Calculated properties

Task: estimate the r²SCAN+U result for sodium magnesium manganese oxide (Na$_2$MgMnO$_4$) in No. 10.
Answer: energy to give off O2 4.90 eV per molecule and mass that the first step gives off as O2 4.2 %

Task: estimate the r2SCAN meta-GGA result for zirconium tin oxide (ZrSnO$_4$) in No. 65 (remark: the crystal is unstable).
Answer: energy to give off O2 5.36 eV per molecule

Task: estimate the r2SCAN meta-GGA result for zinc tin oxide (ZnSn$_2$O$_5$) in No. 63 (remark: the crystal is unstable).
Answer: energy to give off O2 5.27 eV per molecule

Q: What does r2SCAN meta-GGA give for copper oxide (Cu$_2$O) in No. 224 (remark: the crystal is unstable)?
A: The energy to give off O2 is 2.92 eV per molecule.

Q: What does r2SCAN meta-GGA give for BiSc(BO3)2 in R-3?
A: The energy to give off O2 is 4.53 eV per molecule and the mass that the first step gives off as O2 is 2.6 %.

Q: What does r²SCAN+U give for pyrochlore Lu$_2$Mn$_2$O$_7$?
A: The energy to give off O2 is 2.81 eV per molecule and the mass that the first step gives off as O2 is 2.8 %.

Task: estimate the r2SCAN meta-GGA result for Ba3Sn2O7 in I4/mmm.
Answer: energy to give off O2 6.40 eV per molecule and mass that the first step gives off as O2 2.1 %

Task: estimate the r2SCAN meta-GGA result for alpha-Sn$_2$P$_2$O$_7$ (remark: the crystal is unstable).
Answer: energy to give off O2 6.37 eV per molecule

Task: estimate the r2SCAN meta-GGA result for cesium copper oxide (CsCu$_3$O$_2$) in No. 164.
Answer: energy to give off O2 3.32 eV per molecule and mass that the first step gives off as O2 3.0 %